Calculated properties

ordered In$_{0.75}$Al$_{0.25}$Sb$_{0.25}$P$_{0.5}$As$_{0.25}$ (space group #46), under biaxial strain of +1% in the (001) plane by hybrid DFT (HSE06) -> calculated band gap 0.72 eV
Sc-Ru-Pd compound Sc$_6$Ru$_3$Pd$_2$ (space group #71) by hybrid DFT (HSE06) -> calculated band gap 0.00 eV
C$_6$H$_4$Br$_2$O$_2$Se (space group #7) by rVV10 -> calculated band gap 2.50 eV
ScSiSe$_3$ (space group #148), under biaxial strain of +1.5% in the (0001) plane by vdW-DF-cx -> calculated band gap 1.29 eV
Mg-Zr-Co-Rh compound MgZrCoRh (space group #111), using the MgZrRuRh cell parameters by hybrid DFT (HSE06) -> calculated band gap 0.00 eV
Si5Ge6C (space group P3m1), +1.5% uniaxial strain along [0001] by hybrid DFT (HSE06) -> calculated band gap 0.00 eV
CuAsSe$_4$ (space group #12) by sX-LDA -> calculated band gap 0.00 eV
selenious anhydride (space group #135), at 1.5 gigapascals by HSE06+D3(BJ) -> calculated band gap 5.06 eV
Hf$_2$GaC (hafnium gallium carbide) (space group #160), at 8 gigapascals by hybrid DFT (HSE06) -> calculated band gap 0.00 eV
Cs-In compound CsIn$_3$ (space group #119), uniaxially strained by -1% along [001] by hybrid DFT (HSE06) -> calculated band gap 0.23 eV
zinc-blende GaN (space group F-43m), -0.8% uniaxial strain along [110] by hybrid DFT (HSE06) -> calculated band gap 3.05 eV; vs observed: unstrained GaN (zincblende, F-43m): band gap = 3.3 eV (0 K)
Ba-Sr-Cu compound BaSr$_2$Cu$_4$ (space group #71), using the BaSr$_2$Ag$_4$ cell parameters by hybrid DFT (HSE06) -> calculated band gap 0.00 eV
UReB$_4$ (uranium rhenium boride) (space group #65) by hybrid DFT (HSE06) -> calculated band gap 0.00 eV
Pu3Pb (space group P4mm) by PBEsol+SOC -> calculated band gap 0.00 eV
GePtS3Se (space group Pm), on the lattice of ZrPtS3Se by DFT (r2SCAN) -> calculated band gap 1.12 eV
strontium aluminum niobate (space group #225) by hybrid DFT (HSE06) -> calculated band gap 4.61 eV
TaVSi (tantalum vanadium silicide) (space group #189) by DFT (r2SCAN) -> calculated band gap 0.00 eV
TlInCl$_6$ (thallium indium chloride) (space group #5), under biaxial strain of -2.4% in the (001) plane by M05 -> calculated band gap 4.99 eV
MgSn$_3$N$_4$ (magnesium tin nitride) (space group #221) by HISS+SOC -> calculated band gap 0.00 eV
POCl$_3$ (space group #31) by MVS -> calculated band gap 5.76 eV
ordered Mg$_{0.25}$Cd$_{0.75}$Se$_{0.25}$Te$_{0.75}$ (space group #156) by hybrid DFT (HSE06) -> calculated band gap 1.41 eV
LiCuZnHfS$_4$ (space group #16), uniaxially strained by +1% along [010] by DFT-PBEsol -> calculated band gap 1.31 eV
Pb2HgSnSe2S2 (space group Pm) by vdW-DF-cx -> calculated band gap 0.00 eV
EuFCl (space group #129) by hybrid DFT (HSE06) -> calculated band gap 2.62 eV